H-covered Si(111) with one adatom bound to each topmost Si, etch step (*Si)3Si(OH) + H2O(g) + H2O(g) → (*Si)2Si(OH)2 + *SiH + H2O(g) (H2O breaking the Si-Si back bond, with a second H2O as the proton's relay), 1.15 nm² cell by r²SCAN+rVV10 → Si-O distance at the transition state (a bond that the reaction forms) 1.75 Å, O-H distance at the transition state (a bond that the reaction forms) 1.01 Å, Si-H distance at the transition state (a bond that the reaction forms) 1.88 Å, O-H distance at the transition state (a bond that the reaction breaks, shorter of two) 1.28 Å, O-H distance at the transition state (a bond that the reaction breaks, longer of two) 1.61 Å, TS bond distance of the Si–Si bond cleaved in the reaction 2.83 Å
hydroxylated (101) surface of α-cristobalite SiO2 with 4.9 single silanol groups nm⁻², etch step (*O)3Si(OH) + H2O(g) → (*O)2Si(OH)2 + *OH (H2O breaking the Si-O back bond), 1.63 nm² cell by r²SCAN+rVV10 → r(Si-O) at the TS, bond formed 1.81 Å, r(O-H) at the TS, bond formed 1.14 Å, oxygen-hydrogen distance in the transition-state geometry, for the bond that breaks 1.28 Å, silicon-oxygen distance in the transition-state geometry, for the bond that breaks 1.88 Å, lower-bound estimate of the imaginary harmonic frequency at the transition state 777 cm-1